{"formula": "CsVCl6", "sg": "C2/m", "xc": "HSE06", "calculated bandgap [eV]": 2.1}
{"formula": "IrNi5", "sg": "Cmmm", "case": "-2.25% biaxial strain in the (010) plane, other dimensions held", "xc": "HSE06", "remark": "doubtful: the cell isn't fully relaxed", "total magnetic moment per atom [μ_B/atom]": 0.9}
{"formula": "LiOsCl6", "sg": "P-1", "xc": "LDA", "total magnetic moment per atom [μ_B/atom]": 0.0}
{"formula": "Cd3ZnS3Te", "sg": "P3m1", "case": "-1.5% biaxial strain in the (0001) plane", "xc": "PBE0", "calculated bandgap [eV]": 1.2}
{"formula": "Cu3Sn", "sg": "P63/mmc", "case": "-1% biaxial strain in the (0001) plane", "xc": "PBEsol", "remark": "without LO-TO splitting", "highest phonon wavenumber at q = 0 (without LO–TO splitting) [cm-1]": 227}
{"formula": "Ca4N2HI", "sg": "R-3m", "xc": "LDA (VWN)", "mh* (harmonic average over directions) [m0]": 0.556}
{"formula": "SrO2", "sg": "Pa-3", "experiment": "SrO2 (I4/mmm): formation enthalpy = -151.71 kcal/mol", "xc": "TPSS", "remark": "doubtful: it includes the strain energy of another functional's geometry", "heat of formation [eV per atom]": -1.9}
{"formula": "AuAsS2", "sg": "P-1", "xc": "OFR2", "V/N [Å3/atom]": 24}